1. tetragonal chromium vanadium oxide (CrVO$_5$) (P4/n, No. 85): r2SCAN+U E$_{form}$ -2.01 eV atom⁻¹
2. cubic CoIr$_6$Al intermetallic (Fm-3m, No. 225): r2SCAN E$_{form}$ -0.17 eV atom⁻¹
3. orthorhombic Ni$_3$Sb: PBEsol E$_{form}$ -0.18 eV atom⁻¹ [measured: formation enthalpy = -75.3 kJ/mol, or -0.195 eV/atom (δ)]
4. TlInCl2 (Fm-3m): r2SCAN+rVV10 E$_{form}$ -1.08 eV atom⁻¹
5. orthorhombic calcium terbium aluminum hydride (CaTbAl$_6$H) (Amm2, No. 38), spin polarisation off: r2SCAN E$_{form}$ -0.29 eV atom⁻¹
6. Ba2Pd2Cd (Immm): r2SCAN E$_{form}$ -0.54 eV atom⁻¹
7. cubic Ge2 O3 Rb2 (I2$_1$3, No. 199): r2SCAN E$_{form}$ -1.57 eV atom⁻¹
8. U2N2ICl (P4mm): r2SCAN+rVV10 E$_{form}$ -1.83 eV atom⁻¹
9. GdNiAs (P-6m2): r2SCAN E$_{form}$ -1.13 eV atom⁻¹
10. tetragonal I1 O1 Sc1 (P4/nmm, No. 129): r2SCAN+D4 E$_{form}$ -2.80 eV atom⁻¹
11. Au3In (Pmmn): r2SCAN+rVV10 E$_{form}$ -0.15 eV atom⁻¹
12. tetragonal radium barium zirconium oxide (Ra$_2$BaZrO$_5$) (P4/mmm, No. 123): r2SCAN E$_{form}$ -3.13 eV atom⁻¹